r2SCAN run on Sn4Au3As (space group Cmmm) (remark: metallic, and in good metals electrons carry most of the heat) finished: bulk-to-shear modulus ratio = 3.28, longitudinal speed of sound = 3.23 km s⁻¹, S-wave velocity VS = 1.51 km s⁻¹, average elastic wave velocity vm = 1.70 km s⁻¹, Debye temperature = 177 K, glass limit of κ_lat = 0.43 W m⁻¹ K⁻¹
r2SCAN+rVV10 run on RhKH2Cl8 (space group P-1) finished: ΔHf = -0.88 eV atom⁻¹
r2SCAN run on AuHf4C2Sb (space group P-6m2) finished: bulk modulus B0 = 160 GPa
r2SCAN run on Na2Si3P3 (space group C2/m) finished: energy separation ΔE to the next valence band = 0.04 eV
r2SCAN+rVV10 run on PuScLi2Te4 (space group P2/m) finished: electron effective mass m* = 7.50 m0
r2SCAN+rVV10 shifted to the HSE06 gap run on Bi2PmNa3Te6 (space group C2/m) finished: index of refraction at 589 nm for light polarized perpendicular to the ab-plane = 3.54, nb(589 nm) = 4.25, n (E ∥ a, λ = 589 nm) = 4.26
r2SCAN run on Al7Ag (space group R-3m) finished: absorption cross section per unit volume of a small sphere in water from 400 to 700 nm = 3.7 μm²/μm³, absorption cross section per unit volume of a small sphere in water from 700 to 1350 nm = 0.97 μm²/μm³
r2SCAN+U run on MnCd2SbO6 (space group C2/m) finished: splitting between the top valence band and the next same-spin band = 0.20 eV
r2SCAN run on SnAgSc (space group P-62m) finished: minimum Ag–Sn interatomic distance = 2.74 Å, minimum Sc–Sn interatomic distance = 3.03 Å
r2SCAN run on Sn2Mg5 (space group Ibam) finished: average atomic basin volume of magnesium from Bader analysis = 9.3 Å³, average atomic basin volume of tin from Bader analysis = 57.5 Å³
r2SCAN run on AlTi2Hf (space group P4/mmm) finished: net magnetization = 0.00 μB per atom
r2SCAN run on Ru6NiV5 (space group Immm) finished: volume per atom = 13.2 Å3/atom
r2SCAN run on LaMg9Ag2 (space group I41/amd) finished: absorption cross section per unit volume of a small sphere in water from 400 to 700 nm = 15 μm²/μm³, absorption cross section per unit volume of a small sphere in water from 700 to 1350 nm = 3.1 μm²/μm³
r2SCAN run on NbRhZn (space group P-62m) finished: ρλ product along the least favorable axis = 17.3 ×10⁻¹⁶ Ω m²
r2SCAN shifted to the HSE06 gap run on RuBaF6 (space group R-3m) finished: real part of the refractive index at 589 nm with the electric field perpendicular to c = 1.67, refractive index along the c axis at 589 nm = 1.70
HSE06 run on ZrTiIr2Sb2 (space group Pm) finished: theoretical minimum direct band gap = 1.85 eV, theoretical Eg^SOC = 1.66 eV, theoretical min. direct gap (incl. SOC) = 1.72 eV
r2SCAN run on GaNiY2 (space group P4/mmm) finished: interband ε2 at 3 eV = 14, interband ε2 at 5 eV = 6.8
r2SCAN run on Y3ZnN (space group Pnma) finished: ΔHf = -0.98 eV atom⁻¹
r2SCAN+U run on U2Sr2O7 (space group Imma) finished: theoretical minimum direct band gap = 2.23 eV, theoretical Eg^SOC = 1.90 eV
r2SCAN run on gallogermanate bromide sodalite (Ga3Na4Ge3O12Br) finished: average atomic basin volume of sodium from Bader analysis = 9.5 Å³, average atomic basin volume of gallium from Bader analysis = 9.2 Å³, average atomic basin volume of germanium from Bader analysis = 8.2 Å³, average atomic basin volume of oxygen from Bader analysis = 19.1 Å³, average atomic basin volume of bromine from Bader analysis = 53.7 Å³
r2SCAN run on AuCuLa4 (space group Pnma) finished: principal EFG component Vzz at the Cu site = -4.07 ×10²¹ V/m², Cu quadrupolar asymmetry parameter ηQ = 0.05, magnitude of CQ(Cu) = 21.6 MHz, highest ν_NQR(Cu) = 10.8 MHz
r2SCAN+U run on Ba2CuZnCr2F14 (space group C2/c) finished: minimum Cr–F interatomic distance = 1.89 Å, minimum Cu–F interatomic distance = 1.91 Å, minimum Zn–F interatomic distance = 2.09 Å, minimum Ba–F interatomic distance = 2.63 Å
r2SCAN run on GaZn6AgBa2 (space group C2/m) finished: unscreened Drude ħω_p = 3.42 eV, smallest principal value of unscreened ħω_p = 2.69 eV, ħω of the lowest plasmon = 9.91 eV, Q_LSP (−ε′/ε″) at 633 nm = 0.41, solar absorptance of an opaque sample = 36 %, T_lum (film thickness 10 nm) = 28 %
r2SCAN run on NiZr4Si (space group I422) finished: volume per atom = 18.9 Å3/atom
r2SCAN run on Cu9ZrMg2 (space group R-3m) finished: mean Bader charge on magnesium atoms = 1.57 e, mean Bader charge on zirconium atoms = 1.62 e, mean Bader charge on copper atoms = -0.53 e
r2SCAN+rVV10 run on Au2KCs3As2 (space group Pm) finished: mean Bader charge on cesium atoms = 0.70 e, mean Bader charge on potassium atoms = 0.77 e, mean Bader charge on gold atoms = -0.55 e, mean Bader charge on arsenic atoms = -0.89 e
r2SCAN+rVV10 run on Cs2CeY2S6 (space group C2/m) finished: principal EFG component Vzz at the Y site = 2.64 ×10²¹ V/m², Y quadrupolar asymmetry parameter ηQ = 0.09
r2SCAN run on Sn4Au2Na3 (space group C2/m) finished: interband ε2 at 3 eV = 17, interband ε2 at 5 eV = 4.3
r2SCAN run on In3Mn2Hf3 (space group P-62m) finished: 5d orbital population per Hf atom (occupied states) = 3.2, centroid of the occupied Hf 5d PDOS (EF = 0) = -2.06 eV, 3d orbital population per Mn atom (occupied states) = 5.6, centroid of the occupied Mn 3d PDOS (EF = 0) = -2.65 eV, 5s orbital population per In atom (occupied states) = 1.1, centroid of the occupied In 5s PDOS (EF = 0) = -6.27 eV
r2SCAN run on Ga3MgLa2 (space group Fmmm) finished: ΔHf = -0.59 eV atom⁻¹
r2SCAN run on BaPdN (space group P42/mmc) finished: density of states at the Fermi level = 0.42 per eV per atom
r2SCAN+U run on WOF3 (space group P212121) finished: average atomic basin volume of tungsten from Bader analysis = 9.7 Å³, average atomic basin volume of oxygen from Bader analysis = 14.0 Å³, average atomic basin volume of fluorine from Bader analysis = 13.9 Å³